According to r²SCAN+rVV10, ScPSe$_{3}$S (P-1, triclinic) has a V/N of 24.7 Å^3/atom.
At the r2SCAN meta-GGA level, Au5Si (P1) shows a V/N of 18.6 Å^3/atom.